{"formula": "clean Ge(001)-(2×1) surface, ε_xx = ε_yy = −3.0%", "case": "reaction Si2H6(g) → SiH3* + SiH3* (dissociative adsorption; the two halves go to the two atoms of one dimer) at whichever two nearby dimer atoms give the lowest path (bare Ge and bare Ge), 2.41 nm² cell", "xc": "RPBE//r2SCAN+rVV10", "remark": "r2SCAN+rVV10 missed its lab check on barriers; a lower path may exist", "transition-state energy relative to the adsorbed state [eV]": 0.99, "E_TS − E(separated reactants) [eV]": 1.22, "reverse activation energy [eV]": 2.18, "energetic span of the reaction path (largest rise from any state to a later one) [eV]": 1.22}
{"formula": "hydroxylated α-cristobalite SiO2(101) (single silanols, 4.9 OH/nm²)", "case": "reaction O-W(NtBu)2(NMe2)* + N2H4 → O-W(NtBu)2(NHNH2)* + HNMe2 (co-reactant's ligand exchange; following O-H* + W(NtBu)2(NMe2)2 → O-W(NtBu)2(NMe2)* + HNMe2; the grafted W is bonded to one O of the surface), 1.63 nm² cell", "xc": "rev-vdW-DF2//r2SCAN+rVV10", "remark": "r2SCAN+rVV10 missed its lab check on barriers; a higher saddle may lie on the way; a lower path may exist", "transition-state energy above the adsorbed reactants [eV]": 1.18, "barrier height measured from the separated reactants [eV]": 0.41, "reverse activation barrier E_a,r with respect to the adsorbed products [eV]": 0.89}
{"formula": "(0001) surface of β-Si3N4 covered with NH2 (6.0 nm⁻²) and NH (6.0 nm⁻²)", "case": "reaction N-H* + SiBr4 → N-SiBr3* + HBr (first ligand exchange), 1.50 nm² cell", "xc": "rev-vdW-DF2//r2SCAN+rVV10", "remark": "r2SCAN+rVV10 missed its lab check on barriers", "transition-state energy above the adsorbed reactants [eV]": 0.32, "barrier height measured from the separated reactants [eV]": -0.08, "activation energy of the back reaction from an intermediate [eV]": 0.33}
{"formula": "dimerized silicon (100)-(2×1) whose dimers each carry one hydrogen atom and one NH2 group, the latter always on the same side of the row", "case": "reaction N-H* + Sn(NMe2)4 → N-Sn(NMe2)3* + HNMe2 (first ligand exchange), 1.18 nm² cell", "xc": "HSE06-D3(BJ)//r2SCAN+rVV10 with a ωB97M-V cluster correction", "remark": "r2SCAN+rVV10 missed its lab check on barriers", "transition-state energy above the adsorbed reactants [eV]": 0.68, "barrier height measured from the separated reactants [eV]": -0.24, "reverse activation barrier E_a,r with respect to the adsorbed products [eV]": 0.61, "effective barrier with desorption included (largest climb from any state to a later one along the reaction path) [eV]": 0.68}